compound  case  method  result
α-AlF3(01-12) with one added AlF3 unit  ligand transfer F* + SnCl4 → Cl* + SnFCl3, which hands Cl to the added Al atom (originally bonded to 5 F), 1.92 nm² cell  r²SCAN+rVV10  Bader atomic charge of the reacting aluminum atom in the transition-state structure 2.62 e; Bader atomic charge of the reacting fluorine atom in the transition-state structure -0.76 e; Bader atomic charge of the reacting tin atom in the transition-state structure 2.22 e; Bader atomic charge of the reacting chlorine atom in the transition-state structure -0.77 e
otherwise H-covered AlN(0001)-2×2 with N adatoms  reaction SiH3* + H* → SiH4(g) (recombinative desorption) at an adatom and the nearest rest atom (N-SiH3 and Al-H), 1.00 nm² cell  r²SCAN+rVV10  qB(reacting Al, TS) 2.47 e; qB(reacting N, TS) -2.29 e; qB(reacting H, TS) -0.78 e; qB(reacting Si, TS) 2.75 e